First-principles data

formula; system; method; remark; result
conversion of surface-bound NH3 to surface-bound NH2 and one H adatom on Rh(211) with acac preadsorbed at an areal density of 1.7 nm⁻²; 1.78 nm² cell, acac: acetylacetonate; harmonic transition-state theory on optB88-vdW//rev-vdW-DF2; the same calculation in rev-vdW-DF2 missed its lab check on clean surfaces' barriers; "log10 of the forward rate constant in s⁻¹ (200 °C) 2.3; log10 of the forward rate constant in s⁻¹ (300 °C) 4.2; log10 of the forward rate constant in s⁻¹ (400 °C) 5.5; log10 of the backward rate constant in s⁻¹ (300 °C, per site at unit coverages) 2.2"
formation of HCO* and OH* from HCOOH* on ruthenium (0001) precovered with CH2CHCHCH2 at an areal density of 2.0 × 10¹⁴ cm⁻²; 1.02 nm² cell; harmonic transition-state theory on optB88-vdW//rev-vdW-DF2; the same calculation in rev-vdW-DF2 missed its lab check on clean surfaces' barriers; "log10 of the forward rate constant in s⁻¹ (200 °C) 8.9; log10 of the forward rate constant in s⁻¹ (300 °C) 9.5; log10 of the forward rate constant in s⁻¹ (400 °C) 10.0"
acac* + CH3OH* → Hacac* + CH3O* on Ir(100); Hacac: acetylacetone (enol), acac: acetylacetonate; harmonic transition-state theory on r2SCAN+rVV10//rev-vdW-DF2; "the same calculation in rev-vdW-DF2 missed its lab check on barriers; close to its periodic image, so may depend on the cell's size"; "log10 of the forward rate constant in s⁻¹ (200 °C, per site at unit coverages) 7.1; log10 of the forward rate constant in s⁻¹ (300 °C, per site at unit coverages) 7.8; log10 of the forward rate constant in s⁻¹ (400 °C, per site at unit coverages) 8.4; log10 of the backward rate constant in s⁻¹ (300 °C, per site at unit coverages) 5.4"